Formula	System	Theory	Remark	Result
Cl atom adsorbed on bare NiO(100)	adsorbate surface density 0.73 × 10¹⁸ m⁻²	r2SCAN+rVV10	no Hubbard U	shortest bond from adsorbate Cl to surface Ni 2.25 Å
adsorbed SiHCl3 on clean Pnma NiSi(010), with b the shortest cell edge	not dissociated, surface concentration 0.89E14 cm-2	rev-vdW-DF2	may include a relaxation of the slab itself; the thin slab distorts; the surface is metastable, as it has a lower form; at best metastable, as a reacted form is lower in r2SCAN+rVV10	shortest bond from adsorbate Cl to surface Ni 2.29 Å
SiCl2I adsorbed on δ-Ni2Si(100) (b < a < c setting) with Ni termination	-	rev-vdW-DF2	a bond is so stretched that an adsorbate may be little more than its pieces; some starts fell apart, so it may be short-lived	shortest bond from adsorbate Cl to surface Ni 2.39 Å; shortest bond from adsorbate Si to surface Ni 2.16 Å; shortest bond from adsorbate I to surface Ni 2.58 Å; longest Cl-Si bond length within the adsorbate 2.19 Å